Within r²SCAN, orthorhombic NiCoTi2 in Amm2 is found to have a Curie Weiss temperature of 87 K.
A native yttrium interstitial (Y_i) in triclinic CuY3O6 in P-1 (in equilibrium with the phases into which the crystal would decompose) was studied in r2SCAN with HSE06 band edges (remark: further charges may be stable), where its formation energy with Fermi level at valence band top (charge +3) equals -0.32 eV, its formation energy with Fermi level at valence band top (charge +2) equals 0.36 eV and its formation energy with Fermi level at valence band top (charge +1) equals 2.44 eV.
trigonal As2Se3 in P-3m1 was studied in r2SCAN + SOC (remark: The undoped crystal's own electrons and holes change the coefficient by 10 μV/K or more up to 10¹⁸ per cm³ at 600 K and up to 10¹⁹ at 900 K, and the second set's often at heavier doping and lower temperature too. Those values, of which some even have their sign reversed, hang on the gap, and on giving electrons and holes the same relaxation time. r2SCAN usually makes a gap too narrow. HSE06 gives these bands a gap of 0.83 eV), where its undoped conductivity over relaxation time (a, 300 K) equals 3.1e-05 ×10¹⁸ per Ω m s and its undoped conductivity over relaxation time (c, 300 K) equals 1.2e-05 ×10¹⁸ per Ω m s.
Y3RhIr2ZnSn2 in Amm2 was studied in r²SCAN, where its field gradient's asymmetry (Sn) equals 0.15.
Within r²SCAN, orthorhombic Al2IrTi8 in Immm is found to have a field gradient Vzz (Ir) of 27.8 ×10²¹ V/m², a field gradient's asymmetry (Ir) of 0.34, a quadrupole coupling size (Ir) of 549 MHz and a highest NQR line (Ir) of 280 MHz.
Within r²SCAN, recoil-free γ-ray resonance absorption by gold-197 in cubic AlAuV6 in Pm-3 is found to have a quadrupole splitting (Au) of 0.35 mm/s, a field gradient Vzz (Au) of 3.30 ×10²¹ V/m² and a field gradient's asymmetry (Au) of 0.00.
Within r2SCAN+rVV10, orthorhombic SrGd2O4 (001) with a tetragonal NbAs (001) overlayer is found to have a shortest distance across of 2.22 Å and an interface dipole of 0.78 eV.
Within HSE, antisite platinum on the sodium sublattice (Pt_Na) in orthorhombic PtNa2Se2 in Cmc21 (site 4a at 0 0.06 0) is found to have a transition level above valence band (+1/0) of 0.79 eV, a transition level below conduction band (+1/0) of 1.04 eV, a transition level above valence band (0/-1) of 1.14 eV and a transition level below conduction band (0/-1) of 0.69 eV.
Within r²SCAN, monoclinic In2Au in C2/m is found to have a field gradient Vzz (Au) of -9.45 ×10²¹ V/m², a field gradient's asymmetry (Au) of 0.68, a quadrupole coupling size (Au) of 125 MHz and a highest NQR line (Au) of 67.1 MHz.
Within r²SCAN, recoil-free γ-ray resonance absorption by gold-197 in monoclinic Zn11AuHf in C2/m is found to have a quadrupole splitting (Au) of 0.92 mm/s, a field gradient Vzz (Au) of 7.91 ×10²¹ V/m² and a field gradient's asymmetry (Au) of 0.77.
monoclinic Pt3Co in C2/m was studied in r2SCAN + SOC, where its orbital moments (spins along [−0.06 0 1], Co) equals 0.070 μB and its orbital moments (spins along b, Co) equals 0.041 μB.
Within revTPSS, B3 AlSb is found to have a formation energy of -0.10 eV per atom. Measurements on it find a formation enthalpy of -50.2 kJ/mol, or -0.26 eV/atom.
Within r2SCAN + SOC, hexagonal CrTiGe in P-62m is found to have an orbital moments (spins along c, Cr) of -0.011 μB, an orbital moments (spins along a, Ti) of -0.012 μB and an orbital moments (spins along a, Cr) of -0.012 μB.
Zr2Rh/Cd2SeTe (001) was studied in r2SCAN with HSE06 band edges (remark: this method failed its lab check), where its electron barrier equals -0.10 eV and its hole barrier equals 1.20 eV.
rhombohedral HgAg3Na3F8 in R-3m was studied in r²SCAN, where its field gradient Vzz (Hg) equals 4.44 ×10²¹ V/m², its field gradient's asymmetry (Hg) equals 0.01, its quadrupole coupling size (Hg) equals 41.5 MHz and its highest NQR line (Hg) equals 20.8 MHz.
orthorhombic CoCrTi in Imma was studied in r2SCAN + SOC, where its orbital moments (spins along [−0.94 1 0], Cr) equals -0.008 μB and its orbital moments (spins along [−0.94 1 0], Co) equals 0.037 μB.